formula, space group, system, theory, result
TiTaC2, "I41/amd, No. 141", -, DFT-r2SCAN, bulk modulus 303 GPa
Ti3C2O2, R-3m, (0001) surface, DFT-r2SCAN, work function 5.9 eV